Computed values

When MAX-phase Mo2GaC is calculated with DFT (r2SCAN), the ω_log (r2SCAN) is 20.4 meV, the r2SCAN London penetration depth λL in the clean limit is 51 nm, the r2SCAN superconducting coherence length in the clean limit is 36 nm, the r2SCAN superconducting gap anisotropy on the Fermi surface is 53 % and the twice the first moment of the Eliashberg function α²F(ω) in r2SCAN is 826 meV².